Calculated properties

YZrSb (space group No. 139), Bi_Sb defect, site fraction 1/10 by BEEF-vdW → DOS near EF (about ±0.4 eV) 0.959 states/eV per atom
ordered Ba0.5Sr0.5ZnSn (space group No. 164), neutral v_Sn defect, calculated in a cell of 24 atoms by r2SCAN+SOC → DOS near EF (about ±0.4 eV) 0.371 states/eV per atom
Zr4RhGe (space group I422), Hf substituting for Zr, 1 in 16 by r2SCAN+SOC → DOS near EF (about ±0.4 eV) 0.931 states/eV per atom
TiPd14Sn (space group No. 123), neutral v_Pd defect (site 4 of 5), calculated in a cell of 32 atoms by r2SCAN+D3(BJ)-ATM → DOS near EF (about ±0.4 eV) 0.893 states/eV per atom
Zr2Ir2NiCuAl2 (space group No. 115), neutral Ir_Al defect, calculated in a cell of 32 atoms by PBEsol → DOS near EF (about ±0.4 eV) 0.585 states/eV per atom
Co2NiCuAl4 (space group No. 99) by r2SCAN → DOS near EF (about ±0.4 eV) 0.338 states/eV per atom, spin polarization around the Fermi energy 19.64 %, largest single-site spin moment (m_max) 0.566 μB
CrIn2S4 (space group No. 74) by PBEsol → DOS near EF (about ±0.4 eV) 0.311 states/eV per atom, spin polarization around the Fermi energy -4.83 %, largest single-site spin moment (m_max) 2.820 μB
Ta5Nb3N8 (space group Amm2) by r2SCAN+D3(BJ)+SOC → DOS near EF (about ±0.4 eV) 0.162 states/eV per atom, mixing energy relative to NbN and TaN in the P63/mmc structure -3.469 meV per atom
NbMnRh6 (space group No. 123) by r2SCAN+rVV10 → DOS near EF (about ±0.4 eV) 0.881 states/eV per atom, spin polarization around the Fermi energy 14.15 %, largest single-site spin moment (m_max) 3.947 μB
Au3Cu (space group Pm-3m), W substituting for Au, 1 in 24 by r2SCAN → DOS near EF (about ±0.4 eV) 0.397 states/eV per atom
Nb2MoSe6 (space group No. 2) by r2SCAN → DOS near EF (about ±0.4 eV) 0.337 states/eV per atom
Y2RuCoSi2 (space group No. 115), neutral Si_Co defect, calculated in a cell of 24 atoms by WC → DOS near EF (about ±0.4 eV) 0.674 states/eV per atom
Y6SnP2S3 (space group No. 2) by PBEsol → DOS near EF (about ±0.4 eV) 0.309 states/eV per atom
Ti6VRh5 (space group No. 12) by HSE06 → DOS near EF (about ±0.4 eV) 0.548 states/eV per atom
Ti6ZnGa (space group No. 200), Al_Ga defect, site fraction 1/4 by r2SCAN → DOS near EF (about ±0.4 eV) 1.089 states/eV per atom
CoRu3GeSi3 (space group No. 146) by HISS → DOS near EF (about ±0.4 eV) 0.274 states/eV per atom, spin polarization around the Fermi energy 74.94 %, largest single-site spin moment (m_max) 1.564 μB